First-principles data

With DFT (PBEsol), we obtain for Zr₃Ti₄N₇ (#12) (-0.8% uniaxial strain along [001]) a volume of 10.4 Å³ per atom.

Calculations on Y₂TaAsO₈ (#8) (-3% biaxial strain in the (100) plane) with DFT (PBE) yield a longest distance from O to its first shell of neighbours of 2.291 Å and a strain normal to the (100) plane of 3.785 %.